[TM] Bi2Te3-type indium sesquitelluride, under 0.5 GPa: density of states within about 0.2 eV of the Fermi energy = 0.250 states/eV per atom
[DFT-LDA] hcp hafnium metal (P6_3/mmc): density of states within about 0.2 eV of the Fermi energy = 0.851 states/eV per atom
[r²SCAN+SOC] SnY3N (Pm-3m) (remark: doubtful): density of states within about 0.2 eV of the Fermi energy = 0.547 states/eV per atom
[r2SCAN meta-GGA] BaBiF6 (R-3m), at 2 GPa: density of states within about 0.2 eV of the Fermi energy = 0.434 states/eV per atom
[SCAN] Sn2In2Ag3 (I4mm): density of states within about 0.2 eV of the Fermi energy = 0.291 states/eV per atom
[r2SCAN meta-GGA] Hf2VW3 (P4/mmm), on the lattice of Ta2VW3: density of states within about 0.2 eV of the Fermi energy = 1.202 states/eV per atom
[MS1] CuAuPtSc (Pmmm), (001) biaxial strain, ε = +1.5%: density of states within about 0.2 eV of the Fermi energy = 0.450 states/eV per atom, mean carrier speed at the Fermi energy = 5.342 10⁵ m/s, E_strain = 3.223 meV/atom, average in-plane stress (tensile positive) = 2.804 GPa
[r2SCAN meta-GGA] AgAu8 (I4/mmm): density of states within about 0.2 eV of the Fermi energy = 0.237 states/eV per atom
[r2SCAN meta-GGA] InTe (Fm-3m), +2% uniaxial strain along [110], other dimensions held: density of states within about 0.2 eV of the Fermi energy = 0.490 states/eV per atom, mean carrier speed at the Fermi energy = 9.236 10⁵ m/s, E_strain = 2.418 meV/atom, uniaxial stress (+ tensile, − compressive) = 1.204 GPa
[GGA-PBEsol] CdSe (Fm-3m), +5.4% shear strain between [110] and [001]: density of states within about 0.2 eV of the Fermi energy = 0.277 states/eV per atom, mean carrier speed at the Fermi energy = 4.252 10⁵ m/s, E_strain = 5.015 meV/atom, shearing stress (τ) = 1.402 GPa
[DFT-LDA] Pt5W (P4/mmm), under 16 GPa: density of states within about 0.2 eV of the Fermi energy = 1.129 states/eV per atom
[N12] AlRu7 (Fm-3m), applied [110]–[001] shear of +6.75% (remark: doubtful): density of states within about 0.2 eV of the Fermi energy = 1.176 states/eV per atom, E_strain = 33.82 meV/atom
[MS1] Pt3Fe5 (I-4m2): density of states within about 0.2 eV of the Fermi energy = 0.618 states/eV per atom, spin polarisation near the Fermi level = -62.17 %, largest single-site spin moment (m_max) = 3.123 Bohr magnetons
[r2SCAN meta-GGA] Ir2SrP2 (I4/mmm), -1.5% strain applied along the [110] axis: density of states within about 0.2 eV of the Fermi energy = 0.378 states/eV per atom, E_strain = 3.920 meV/atom, uniaxial stress (+ tensile, − compressive) = -4.648 GPa
[DFT-LDA] Sn2Fe3Ge (P6/mmm), magnetic configuration: parallel: density of states within about 0.2 eV of the Fermi energy = 0.843 states/eV per atom, largest single-site spin moment (m_max) = 1.562 Bohr magnetons
[GGA-PBEsol] Sc3VRu4 (R-3m), -0.75% biaxial strain in the (0001) plane: density of states within about 0.2 eV of the Fermi energy = 0.563 states/eV per atom, E_strain = 1.568 meV/atom, average in-plane stress (tensile positive) = -2.087 GPa
[PBEsol+SOC] Ni4PdCo2Pt (Pmmm): density of states within about 0.2 eV of the Fermi energy = 1.442 states/eV per atom, largest single-site spin moment (m_max) = 1.771 Bohr magnetons, maximum absolute local orbital moment = 0.105 Bohr magnetons
[vdW-DF3-opt1] Ca6Ga2O (Fm-3m): density of states within about 0.2 eV of the Fermi energy = 1.110 states/eV per atom
[DFT-LDA] ZrHf2Se4Te2 (P-3m1): density of states within about 0.2 eV of the Fermi energy = 0.206 states/eV per atom
[r2SCAN meta-GGA] L12 niobium trialuminide: density of states within about 0.2 eV of the Fermi energy = 0.500 states/eV per atom, mean carrier speed at the Fermi energy = 5.589 10⁵ m/s
[GGA-PBEsol] InGaBi2 (Pmm2): density of states within about 0.2 eV of the Fermi energy = 0.471 states/eV per atom, mean carrier speed at the Fermi energy = 9.309 10⁵ m/s
[GGA-PBEsol] Ag3SiTe4 (I-42m), keeping the Cu3SiTe4 lattice: density of states within about 0.2 eV of the Fermi energy = 0.477 states/eV per atom
[r2SCAN meta-GGA] Al2NiCo3 (Cm), (100) biaxial strain, ε = +1.6%: density of states within about 0.2 eV of the Fermi energy = 0.634 states/eV per atom, spin polarisation near the Fermi level = -45.45 %, largest single-site spin moment (m_max) = 1.662 Bohr magnetons, E_strain = 1.121 meV/atom, average in-plane stress (tensile positive) = 0.879 GPa
[PBEsol+SOC] Pt2CoSc3 (P4/mmm), under 8 GPa: density of states within about 0.2 eV of the Fermi energy = 0.621 states/eV per atom, maximum absolute local orbital moment = 0.030 Bohr magnetons
[r2SCAN meta-GGA] Al2HgAgO4 (P-6m2), keeping the AgAuAl2O4 lattice: density of states within about 0.2 eV of the Fermi energy = 0.354 states/eV per atom
[MS-B86bl] Mg2Pt5P2 (P4/mmm): density of states within about 0.2 eV of the Fermi energy = 0.211 states/eV per atom
[GGA-PBEsol] V2La2C3 (C2/m): density of states within about 0.2 eV of the Fermi energy = 0.634 states/eV per atom
[DFT-LDA] Mg3Tm (Pm-3m): density of states within about 0.2 eV of the Fermi energy = 4.903 states/eV per atom, mean carrier speed at the Fermi energy = 0.870 10⁵ m/s, spin polarisation near the Fermi level = -84.71 %, largest single-site spin moment (m_max) = 1.244 Bohr magnetons
[GGA-PBEsol] Hg4PbS3Se2 (C2/m): density of states within about 0.2 eV of the Fermi energy = 0.185 states/eV per atom
[AM05+U] GaNi2Na (P6_3/mmc): density of states within about 0.2 eV of the Fermi energy = 0.593 states/eV per atom
[r2SCAN meta-GGA] Zr2Hf2N3 (R3m), +0.8% strain applied along the [0001] axis: density of states within about 0.2 eV of the Fermi energy = 0.631 states/eV per atom, E_strain = 0.881 meV/atom, uniaxial stress (+ tensile, − compressive) = 2.673 GPa
[HSE06 hybrid DFT] V4C3O (R-3m): density of states within about 0.2 eV of the Fermi energy = 0.351 states/eV per atom